Simulation summary

Calculations on the reaction [C6H13S]* + Mo(CO)6 → [C6H13S]Mo(CO)5* + CO at a full inhibitor layer of hexanethiol (bound by HexSH → C6H13S* + ½ H2; 5.9 per nm²) on bare Mo(110) (1.54 nm² cell) with rev-vdW-DF2//r2SCAN+rVV10 (remark: not checked against measurements; the top may be a constrained point on the way into the layer) yield an energy of the transition state with respect to the separated reactants of 5.84 eV.

With rev-vdW-DF2//r2SCAN+rVV10, we obtain for the reaction Ru(PhEt)(Et-chd) → Ru(Et-chd)* + PhEt* (Ru(PhEt)(Et-chd) = (1-ethyl-1,4-cyclohexadiene)(ethylbenzene)ruthenium) at a full inhibitor layer of aniline (bound by aniline → C6H6N* + ½ H2; 5.4 per nm²) on Cu (111), bare (1.48 nm² cell) (remark: not checked against measurements; a higher saddle may lie on the way; a surface atom is drawn up, over an unknown barrier; from a constrained structure, not a true saddle) an energy of the transition state with respect to the separated reactants of 2.23 eV, an E$_{a}$ from the adsorbed state of 2.86 eV and an increase in TS energy caused by the inhibitor, relative to the uninhibited surface, each at its best site of 2.26 eV.

Calculations on the reaction [C4H10O3Si]H* + HfCl4 → [C4H10O3Si]HfCl3* + HCl at a full inhibitor layer of butyltrihydroxysilane (bound by Si(nBu)(OH)3 + OH* → SiC4H11O3* + H2O; 4.2 per nm²), less one molecule per cell, on amorphous HfO$_{2}$ film surface with an areal OH density of 6.7/nm² (1.19 nm² cell) with HSE06-D3(BJ)//r2SCAN+rVV10 (remark: not checked against measurements; an unconfirmed saddle; one patch of a glass that a learned potential made; the reference layer relaxed to a lower form) yield an energy of the transition state with respect to the separated reactants of -0.36 eV and an E$_{a}$ from the adsorbed state of 1.33 eV.

Calculations on the reaction MoO2Cl2 → MoO2Cl* + Cl* at a full inhibitor layer of pyridine (bound by pyridine → C5H4N* + ½ H2; 4.2 per nm²) on Pt (111), bare (1.67 nm² cell) with r2SCAN+rVV10 (remark: not checked against measurements; from a constrained structure, not a true saddle; the inhibitors move aside, over an unknown barrier; the top may be a constrained point on the way into the layer) yield an energy of the transition state with respect to the separated reactants of -0.48 eV and an increase in TS energy caused by the inhibitor, relative to the uninhibited surface, each at its best site of 1.12 eV.

Calculations on the reaction [C6H5O3P]H* + MoCl5 → [C6H5O3P]MoCl4* + HCl at a full inhibitor layer of phenylphosphonic acid (bound by PhPO3H2 + OH* → PC6H6O3* + H2O; 3.6 per nm²) on amorphous Al$_{2}$O$_{3}$ film surface with an areal OH density of 7.2/nm² (1.11 nm² cell) with HSE06-D3(BJ)//r2SCAN+rVV10 (remark: not checked against measurements; one patch of a glass that a learned potential made; the slab has a lower form) yield an energy of the transition state with respect to the separated reactants of 1.08 eV and an E$_{a}$ from the adsorbed state of 2.19 eV.

With optB88-vdW//r2SCAN+rVV10, we obtain for the reaction O-H* + MoO2Cl2 → O-MoO2Cl* + HCl at a full inhibitor layer of (dimethylamino)trimethylsilane (bound by SiMe3(NMe2) + H* → SiC3H9* + C2H7N; 3.3 per nm²), less one molecule per cell, on Si-OH/Ge-H-terminated Si$_{0.5}$Ge$_{0.5}$(100), every dimer having OH on its Si and H on its Ge, on alternate sides of the row (1.22 nm² cell) (remark: not checked against measurements; one random arrangement of the alloy) an energy of the transition state with respect to the separated reactants of -0.23 eV, an E$_{a}$ from the adsorbed state of 0.65 eV, an increase in TS energy caused by the inhibitor, relative to the uninhibited surface, each at its best site of 0.07 eV, an adsorbed-product state energy with respect to the isolated reactants of -0.44 eV and a reaction energy including product desorption, relative to the separated reactants of -0.28 eV.

With rev-vdW-DF2//r2SCAN+rVV10, we obtain for the reaction Ru(EtCp)* + H2 → RuH* + EtCpH on methylated amorphous SiO2 (a model of SiOCH), with 2.8 Si-CH3 and 1.4 OH per nm², carrying the product of O-H* + Ru(EtCp)(NC4H4) → O-Ru(EtCp)* + pyrrole (1.45 nm² cell) (remark: not checked against measurements; from a constrained structure, not a true saddle; one patch of a glass that a learned potential made; the reference surface relaxed to a lower form; the slab may have a lower form) an energy of the transition state with respect to the separated reactants of 0.57 eV.

With rev-vdW-DF2//r2SCAN+rVV10, we obtain for the reaction [C4H9S]* + CoCp(CO)2 → [C4H9S]Co(C5H5)(CO)* + CO (CoCp(CO)2 = dicarbonyl(cyclopentadienyl)cobalt) at a full inhibitor layer of butanethiol (bound by BuSH → C4H9S* + ½ H2; 6.1 per nm²) on bare Co(0001) (1.47 nm² cell) (remark: not checked against measurements; from a constrained structure, not a true saddle) an energy of the transition state with respect to the separated reactants of 4.41 eV and an E$_{a}$ from the adsorbed state of 4.71 eV.